* CaNb₃O₈ (Cm): hybrid DFT (HSE06) largest eigenvalue of the hole effective mass tensor 29 m₀, hole density-of-states effective mass 5.5 m₀, effective density of states at the valence band edge at 300 K 3.2e+20 per cm³
* AgCrTe₂ (R3m): hybrid DFT (HSE06) largest eigenvalue of the hole effective mass tensor 1.1 m₀, hole density-of-states effective mass 0.81 m₀, effective density of states at the valence band edge at 300 K 1.8e+19 per cm³
* AgCuZnGeTe₄ (I4̄): HSE06+SOC largest eigenvalue of the hole effective mass tensor 0.50 m₀, hole density-of-states effective mass 0.29 m₀, effective density of states at the valence band edge at 300 K 3.9e+18 per cm³
* Ag3SbSe4 (I-42m): HSE06+SOC largest eigenvalue of the hole effective mass tensor 0.73 m₀, hole density-of-states effective mass 1.0 m₀, effective density of states at the valence band edge at 300 K 2.6e+19 per cm³
* Cu₉SbAs₂S₁₂ (I4̄2m): HSE06+SOC largest eigenvalue of the hole effective mass tensor 0.71 m₀, hole density-of-states effective mass 1.3 m₀, effective density of states at the valence band edge at 300 K 3.9e+19 per cm³
* Cu₃SiO₄ (I4̄2m): hybrid DFT (HSE06) largest eigenvalue of the hole effective mass tensor 9.6 m₀, hole density-of-states effective mass 8.8 m₀, effective density of states at the valence band edge at 300 K 6.6e+20 per cm³
* Hg₄SeS₃ (Pmn2₁): HSE06+SOC largest eigenvalue of the hole effective mass tensor 1.3 m₀, hole density-of-states effective mass 1.0 m₀, effective density of states at the valence band edge at 300 K 2.6e+19 per cm³
* ZnGaSnSb₃ (Imm2): HSE06+SOC largest eigenvalue of the hole effective mass tensor 0.28 m₀, hole density-of-states effective mass 0.13 m₀, effective density of states at the valence band edge at 300 K 1.1e+18 per cm³